Computed values

PBEsol on r2SCAN+rVV10 geometries run on unsupported (110) nanosheet comprising 8 cationic layers of orthorhombic Pca21-ZrO2, P ∥ c, 3 NH3(ads) per face, 37 Å² cell (remark: not checked against measurements; some molecules are loosely bound and turn easily; sensitive to the arrangement of H) finished: magnitude of the vacuum-level step across the film = 0.01 eV
r2SCAN on r2SCAN+rVV10 geometries run on a free-standing (001) film of 6 cation layers cut from tetragonal (P42/nmc) Hf0.5Zr0.5O2, indexed on a 3.6 × 3.6 × 5.2 Å cell, Hf and Zr in alternate planes, with 4 H2O taken up on each face per 26 Å² cell (remark: not checked against measurements; the film left that phase as it relaxed, and what it became depends on the search; some molecules are loosely bound and turn easily; sensitive to the arrangement of H) finished: magnitude of the vacuum-level step across the film = 0.00 eV
r2SCAN on r2SCAN+rVV10 geometries run on a free-standing (001) film of 6 cation layers cut from monoclinic (P21/c) HfO2, with 1 HF taken up on each face per 26 Å² cell (remark: not checked against measurements; sensitive to the arrangement of H) finished: magnitude of the vacuum-level step across the film = 0.00 eV